First-principles data

## monoclinic CdCu2SiS4 in Pc, No. 7, lattice fixed to that of Cu2ZnSiS4
HSE12s results
theoretical band gap: 3.06 eV
measured: unstrained CdCu2SiS4 (wurtz-stannite, Pmn21): band gap 2.45 eV (300 K, indirect)

## monoclinic Bi3SbO2Se4 in Cm, No. 8
DFT-r2SCAN results
static dielectric constant: 78.4

## PbGe5Si2 in Pmm2
DFT-HSE06 results
volume: 24.0 Å³ per atom

## In2Ga2SSe3 in Pm, -3% biaxial strain in the (001) plane, other dimensions held
rVV10 results
energy relative to the unstrained cell: 15.31 meV/atom
mean in-plane stress, positive in tension: -3.215 GPa

## tetragonal Al4GaN2P3 in I-4m2, No. 119, -1.2% (001) biaxial strain
PET-OMat-S (machine-learned potential) results
energy relative to the unstrained cell: 2.065 meV/atom
mean in-plane stress, positive in tension: -1.765 GPa

## cubic InPd2Mn in Fm-3m, No. 225, +0.75% (001) biaxial strain
PBEsol+DMFT results
largest lasting moment of a d shell in the paramagnet: 4.024 μB
largest instantaneous moment of a d shell: 4.101 μB

## tetragonal ordered AuBr0.5I0.5 in P-421m, No. 113
DD-r²SCANH+SOC results
theoretical smallest direct gap: 2.766 eV

## cubic AlYLaMg in F-43m, No. 216
DFT-r2SCAN results
density of states within about 0.2 eV of the Fermi level: 0.599 states/eV per atom
mean Fermi velocity: 3.223 10⁵ m/s

## monoclinic CdAu2SiS3Te in Cm, No. 8
DFT-PBEsol results
remark: doubtful: it relaxed to a cell whose proportions differ from the given one's by over 8%
bulk modulus: 46 GPa

## 2H-WSe2 in P63/mmc, No. 194, +4.5% shear, axes [1-100] and [11-20]
rVV10 results
lowest optical phonon at the zone centre (negative if imaginary): 20.14 cm⁻¹

## Co8RhPt in P4/m
WC results
density of states within about 0.4 eV of the Fermi level: 1.243 states/eV per atom
spin polarisation near the Fermi level: -52.92 %
largest spin moment on one atom: 1.774 μB

## trigonal Cd3SSe2 in P3m1, No. 156
DFT-r2SCAN results
remark: without LO-TO splitting
highest zone-center phonon: 288 cm⁻¹

## hexagonal Sc3LaN4 in P-6m2, No. 187
DFT-HSE06 results
remark: doubtful: it includes the strain energy of another functional's geometry
formation energy: -1.67 eV per atom

## Mg6IrRh2Cu3 in C2/m, at 12 GPa
DFT-PBEsol results
theoretical band gap: 0.00 eV

## orthorhombic VZr2HfN4 in Pmmm, No. 47, lattice fixed to that of HfZr2NbN4
DFT-r2SCAN results
magnetic moment: 0.27 μB per atom

## cubic AgAuCaLa in F-43m, No. 216
DFT-r2SCAN results
density of states within about 0.2 eV of the Fermi level: 0.710 states/eV per atom
mean Fermi velocity: 4.756 10⁵ m/s
Drude plasma energy (mean over directions): 4.590 eV
resistivity times mean free path, ρλ (mean over directions): 12.94 10⁻¹⁶ Ω m²